First-principles data

gas-phase ion-pair formation e⁻ + BCl2(OEt) → BCl(OEt)⁺ + Cl⁻ + e⁻ by CCSD(T)//ωB97X-D3(BJ) (remark: not checked against measurements) => thermodynamic threshold (T = 0 K) 8.03 eV
gas-phase dissociative electron attachment e⁻ + InEtCl2 → InCl2⁻ + C2H5 by r2SCAN-D4//ωB97X-D3(BJ) (remark: not checked against measurements) => thermodynamic threshold (T = 0 K) -1.00 eV
e + FeBr₂(CO)₂ → CO + FeBr₂(CO)+ + 2e (dissociative ionization, gas phase) by B2GP-PLYP-D3(BJ)//ωB97X-D3(BJ) (remark: not checked against measurements) => thermodynamic threshold (T = 0 K) 9.78 eV
gas-phase dissociative ionization e⁻ + BEtCl → BCl + C2H5⁺ + 2 e⁻ by ωB97M-V//ωB97X-D3(BJ) (remark: not checked against measurements) => thermodynamic threshold (T = 0 K) 10.53 eV
gas-phase dissociative ionization e⁻ + TiCpMe → TiCp + CH3⁺ + 2 e⁻ by r2SCAN-D4//ωB97X-D3(BJ) (remark: not checked against measurements; a ground state's spin is unsure) => thermodynamic threshold (T = 0 K) 12.96 eV
gas-phase dissociative ionization e⁻ + MoCl5(NMe3) → MoCl5 + NMe3⁺ + 2 e⁻ by ωB97M-V//ωB97X-D3(BJ) (remark: not checked against measurements) => thermodynamic threshold (T = 0 K) 8.62 eV
EI fragmentation pathway BiF + e⁻ → Bi⁺ + F + 2e⁻ (gas phase) by ωB97M-V//ωB97X-D3(BJ) (remark: not checked against measurements; an atom's spin-orbit lowering may be too small) => thermodynamic threshold (T = 0 K) 11.18 eV
the gas-phase dissociative electron attachment e⁻ + C2HF3 → CF2⁻ + CHF, parent molecule: trifluoroethylene by ωB97M-V//ωB97X-D3(BJ) (remark: not checked against measurements) => thermodynamic threshold (T = 0 K) 4.37 eV